elementary step SiH4(ads) + I(ads) → SiH3(ads) + HI(ads) on tetragonal MoSi2(112) (Si termination) precovered with 5.6 I nm⁻², lateral cell area: 1.24 nm²; RPBE//rev-vdW-DF2 (remark: the surface itself rearranges; the search may have missed a lower arrangement of the layer); reverse activation barrier from the separately adsorbed products: 1.61 eV; transition-state destabilisation relative to the clean surface, both energies referenced to the gas (positive = less stable): 2.41 eV
the reaction SiH2I2* → SiH2I* + I* on Si-terminated tetragonal WSi2(112) precovered with 9.6 CO per nm², 1.24 nm² cell; RPBE//rev-vdW-DF2 (remark: the surface itself rearranges; the layer rearranges into a lower form than its reference; an adsorbed state may be short-lived; the layer has a lower arrangement that the search missed; the barrier may be too high, as the path starts above the reactants' lowest state; counts from the reactant's rearranged layer; the top may be too high, as its layer is in a higher form than the reactant's; the search may have missed a lower arrangement of the layer; may include a further rebuilding of the surface; the layer is metastable; only an estimate, as no saddle converged); reverse activation barrier from the separately adsorbed products: 2.80 eV
the reaction SiHCl3* → SiHCl2* + Cl* on Ni-terminated δ-Ni2Si(100) (axes b < a < c) precovered with 2.9 CH2CHCH2 per nm², 1.05 nm² cell; r2SCAN+rVV10//rev-vdW-DF2 (remark: the same calculation in rev-vdW-DF2 missed its lab check on clean surfaces' barriers; the barrier may be too high, as the path starts above the reactants' lowest state; the layer rearranges into a higher form than its reference, and a lower one may exist); reverse activation barrier from the separately adsorbed products: 1.07 eV; apparent activation energy relative to the gas-phase reactant: -0.38 eV; transition-state destabilisation relative to the clean surface, both energies referenced to the gas (positive = less stable): 1.15 eV
CH3CH2OH(ads) → CH2CH2OH(ads) + H(ads) on Mo(110) at an O precoverage of 10.7 nm⁻², lateral cell area: 1.12 nm²; RPBE//rev-vdW-DF2 (remark: the layer rearranges into a lower form than its reference; the layer has a lower arrangement that the search missed; the layer rearranges into a higher form than its reference, and a lower one may exist); reverse activation barrier from the separately adsorbed products: 0.79 eV
the reaction HCOOH* → HCO* + OH* on Ru(0001) precovered with 5.9 CH3 per nm², 1.02 nm² cell; RPBE//rev-vdW-DF2 (remark: an adsorbed state may be short-lived); reverse activation barrier from the separately adsorbed products: 0.81 eV
reaction Rh(Cp)* → Rh(cyclo[CCHCHCHCH])* + H* on Si-terminated MnP-type RhSi(011) (axes b < a < c) precovered with 15.2 Si per nm², lateral cell area: 1.58 nm²; r2SCAN+rVV10//rev-vdW-DF2 (remark: the same calculation in rev-vdW-DF2 missed its lab check on clean surfaces' barriers; the surface itself rearranges; an adsorbed state may be short-lived); reverse activation barrier from the separately adsorbed products: 2.24 eV
elementary step HI_ad → H_ad + I_ad on the Rh(111) surface in the presence of 3.0 coadsorbed CH2CHCH2 per nm², lateral cell area: 1.01 nm²; rev-vdW-DF2 (remark: this method missed its lab check on clean surfaces' barriers; the saddle is mainly another motion than the bond's breaking); reverse activation barrier from the separately adsorbed products: 2.16 eV
SiH2Cl2* → SiH2Cl* + Cl* step on Si-terminated NbSi2(10-12) at a CH3O precoverage of 7.8 nm⁻², lateral cell area: 1.53 nm²; r2SCAN+rVV10//rev-vdW-DF2 (remark: the same calculation in rev-vdW-DF2 missed its lab check on clean surfaces' barriers; the surface itself rearranges; the layer rearranges into a higher form than its reference, and a lower one may exist; only an estimate, as no saddle converged; further bonds break past the saddle); reverse activation barrier from the separately adsorbed products: 1.30 eV; apparent activation energy relative to the gas-phase reactant: 1.36 eV
H2* → 2 H* on Cp-precovered Ir(211) (2.2 Cp/nm²), lateral cell area: 1.82 nm²; RPBE//rev-vdW-DF2 (remark: the saddle is mainly another motion than the bond's breaking); reverse activation barrier from the separately adsorbed products: 1.11 eV
SiH3Cl* → SiH3* + Cl* step on Si-terminated NiSi2(111) at a PF3 precoverage of 1.7 nm⁻², lateral cell area: 1.15 nm²; rev-vdW-DF2 (remark: this method missed its lab check on clean surfaces' barriers; an adsorbed state may be short-lived; only an estimate, as no saddle converged); reverse activation barrier from the separately adsorbed products: 1.47 eV
the reaction SiH2I2* → SiHI2* + H* on Si-terminated PtSi(011) (axes b < a < c) precovered with 15.8 Si per nm², 1.58 nm² cell; optB88-vdW//rev-vdW-DF2 (remark: the same calculation in rev-vdW-DF2 missed its lab check on clean surfaces' barriers; the surface itself rearranges; the layer rearranges into a lower form than its reference; an adsorbed state may be short-lived; the search may have missed a lower arrangement of the layer); reverse activation barrier from the separately adsorbed products: 1.98 eV
reaction NH* → H* + N* on Al/Co-terminated CoAl(110) precovered with 6.6 Al(CH3) per nm², lateral cell area: 0.91 nm²; optB88-vdW//rev-vdW-DF2 (remark: the same calculation in rev-vdW-DF2 missed its lab check on clean surfaces' barriers; the barrier may be too high, as the path starts above the reactants' lowest state; the layer rearranges into a higher form than its reference, and a lower one may exist); reverse activation barrier from the separately adsorbed products: 1.52 eV; transition-state destabilisation relative to the clean surface, both energies referenced to the gas (positive = less stable): 1.12 eV